Simulation summary

Compound & Case & Functional & Shortest bond from adsorbate Ga to surface Rh [Å] & Shortest bond from adsorbate C to surface Rh [Å] & Shortest bond from adsorbate H to surface Rh [Å] \\
\hline
Ga(CH3)3 on bare Rh(111) & coverage 1.01 per nm², reacted: split into GaCH3 (on Rh) and 2 × CH3 (on Rh), 2 Ga-C bonds opened & r2SCAN+rVV10 & 2.42 & 2.12 & 1.84 \\